Simulation summary

Calculations on Ag3InGa2O6 in C2/m with hybrid DFT (HSE06) yield a density of 7.235 g/cm³, a mean distance to the nearest neighbour of 2.042 Å, a lattice constant a of 5.356 Å, a lattice constant b of 9.281 Å, a lattice constant c of 6.473 Å and a β of the conventional cell of 106.0 °.